Computed values

## (112̄0) rhombohedral HgMgSeTe surface in No. 160, 11.1 Å thick film
SevenNet-0 (machine-learned potential) results
surface energy: 0.2 J/m²

## GdYN2 in P4/mmm, (110) surface, 4.9 Å film
DFT (PBEsol) results
surface energy: 1.0 J/m²

## Pt5NiGe3Si in Amm2, (010) surface, 5.2 Å film
DFT (PBE) results
remark: doubtful: it includes the strain energy of another functional's geometry
surface energy: 1.2 J/m²

## AlSb in F-43m, (110) surface, 4.4 Å film
PBE+D4 results
remark: doubtful: it includes the strain energy of another functional's geometry
surface energy: 0.7 J/m²

## (100) tetragonal LiSbTe₂ surface in No. 113, 3.7 Å thick film
DFT (r2SCAN) results
remark: doubtful: it includes the strain energy of another functional's geometry
surface energy: 0.4 J/m²

## (010) orthorhombic CoFe₂ surface in No. 69, 6.0 Å thick film
DFT (PBEsol) results
surface energy: 2.7 J/m²

## RuO2 in P42/mnm, (100) surface, 11.2 Å film
SevenNet-l3i5 (machine-learned potential) results
surface energy: 1.4 J/m²

## (010) monoclinic Cu₃Ni surface in No. 12, 7.5 Å thick film
DFT-LDA results
remark: doubtful: it includes the strain energy of another functional's geometry
surface energy: 2.3 J/m²

## CV2 in Pbcn, (010) surface, 5.7 Å film
PET-OMAD-S (machine-learned potential) results
surface energy: 3.5 J/m²

## (0001) D019 Ir₃W surface in No. 194, 4.4 Å thick film
DFT (PBEsol) results
surface energy: 2.9 J/m²

## TiW in Cmmm, (010) surface, 11.4 Å film
optB88-vdW results
remark: doubtful: it includes the strain energy of another functional's geometry
surface energy: 2.6 J/m²

## (100) tetragonal AlNiCo₂ surface in No. 139, 3.6 Å thick film
MEAM (force field) results
surface energy: 2.1 J/m²